DFT results

According to r2SCAN+rVV10, O-deficient, La-doped monoclinic ZrO2 (P21/c), 6.25% of cation sites holding La and 1.56% of O sites empty for charge neutrality (in-plane lattice fixed to the polar phase's (001) plane at +2% biaxial strain, most stable orientation of this phase, one Zr30La2O63 special quasirandom structure) has a mean in-plane stress (positive if tensile) of -0.2 GPa.